Simulation summary

## Sr11In3Ga4 (Fm-3m)
DFT-r2SCAN results
phonon cutoff frequency: 198 cm⁻¹
average phonon wavenumber: 89 cm⁻¹
Debye temp. (from avg. phonon frequency): 171 K
widest phononic band gap: 46 cm⁻¹
vibrational energy at 0 K: 16.6 meV atom⁻¹
gravimetric heat capacity at constant volume (298 K): 0.278 kJ/(kg K)

## InPtF6 (No. 2), T/K = 300
DFT-r2SCAN results
ω at 50% κph accumulation: 51 cm⁻¹
ω at 90% κph accumulation: 122 cm⁻¹

## Al7BN8 (No. 8), positive charge carriers (holes)
r2SCAN + spin-orbit coupling results
S at carrier concentration 1e+18 cm⁻³ and T = 900 K: 783 uV/K
S at carrier concentration 1e+19 cm⁻³ and T = 900 K: 585 uV/K
S at carrier concentration 1e+20 cm⁻³ and T = 900 K: 390 uV/K
S at carrier concentration 1e+21 cm⁻³ and T = 900 K: 214 uV/K

## Pd2BaS4 (No. 11), n-type conduction
r2SCAN + spin-orbit coupling results
remark: The undoped crystal's own electrons and holes change the coefficient by 10 μV/K or more up to 10¹⁸ per cm³ at 900 K, and the second set's often at heavier doping and lower temperature too. Those values hang on the gap, and on giving electrons and holes the same relaxation time. r2SCAN usually makes a gap too narrow. HSE06 gives these bands a gap of 1.78 eV
S at carrier concentration 1e+18 cm⁻³ and T = 900 K: -548 uV/K
S at carrier concentration 1e+19 cm⁻³ and T = 900 K: -432 uV/K
S at carrier concentration 1e+20 cm⁻³ and T = 900 K: -240 uV/K
S at carrier concentration 1e+21 cm⁻³ and T = 900 K: -89 uV/K

## Ir3Ba4O10 (No. 14)
DFT-r2SCAN results
pressure coefficient of the highest-frequency mode: 10.1 cm-1/GPa
mode Grüneisen parameter γ(ω_max): 1.69
lowest Grüneisen parameter among modes from 50 cm-1 upward: 0.32
incompressibility: 110 GPa

## Na3La2B3O9 (No. 38)
DFT-r2SCAN results
remark: has imaginary modes
minimum phonon frequency (negative if imaginary): -93 cm⁻¹
phonon cutoff frequency: 1382 cm⁻¹
highest Γ-point LO phonon wavenumber: 1382 cm⁻¹

## Co2VScSb2 (No. 31)
DFT-r2SCAN results
Fröhlich coupling constant α for electrons: 0.469
polaronic binding energy of a conduction electron: 17 meV
polaronic electron mass: 1.8 m_e
dimensionless Fröhlich hole–phonon coupling constant: 0.473
Eb (hole polaron): 16 meV
mean energy of the longitudinal polar phonons: 35 meV

## Au2BaSiTe4 (No. 23), T/K = 300
r2SCAN+rVV10 results
median phonon mean free path for heat conduction: 5.1 nm
median velocity of the phonons responsible for heat conduction: 1.0 km s⁻¹
median τ of heat-carrying phonons: 5.4 ps

## TmCuAl (P-62m)
DFT-r2SCAN results
Drude plasma frequency in the a direction: 4.0 eV
ωp (E ∥ c): 4.8 eV

## Ba3Fe2SnO9 (P-3m1)
r2SCAN+U results
remark: without LO-TO splitting
highest phonon wavenumber at q = 0 (without LO–TO splitting): 680 cm⁻¹

## Sn4SeS3 (No. 6)
r2SCAN+rVV10 and r2SCAN results
strongest IR peak position: 174 cm⁻¹
integrated molar absorption coefficient of the strongest IR band: 1125 km/mol
IR intensity summed over all modes: 5178 km/mol
frequency of the highest polar LO mode: 293 cm⁻¹

## Bi2SrO4 (No. 166), n-type conduction
r2SCAN + spin-orbit coupling results
S at carrier concentration 1e+18 cm⁻³ and T = 300 K: -707 uV/K
S at carrier concentration 1e+19 cm⁻³ and T = 300 K: -508 uV/K
S at carrier concentration 1e+20 cm⁻³ and T = 300 K: -310 uV/K
S at carrier concentration 1e+21 cm⁻³ and T = 300 K: -116 uV/K